Computed values

r2SCAN gives Ta at the (20-21)[1-210] symmetric tilt grain boundary in hcp Ru (substituting for Ru 1.3 Å from the boundary plane, one solute atom per 0.72 nm²) (remark: this method missed its lab check) a segregation energy from a substitutional site in bulk Ru (negative if bound) of -0.13 eV.